DFT results

compound; system; functional; remark; specific resistance added to the clean boundary's [fΩ m²]; specific resistance [fΩ m²]; mean electron reflection probability [%]; Landauer conductance per area [×10¹⁵ S/m²]
Cl at the Σ5 [001] symmetric tilt grain boundary with (310) boundary plane in fcc Cu; solute in place of Cu, solute density per area 2.47 nm⁻²; r²SCAN + Landauer transport; this method missed its lab check on pure metals' clean boundaries; 0.382; 0.536; 38.0; 0.7096
N-decorated Σ5 (310)[001] symmetric tilt grain boundary in bcc Mo; interstitial solute, areal density 3.19 nm⁻²; PBEsol + Landauer transport; the same calculation in r2SCAN missed its lab check on pure metals' clean boundaries; 0.327; 0.964; 55.0; 0.5702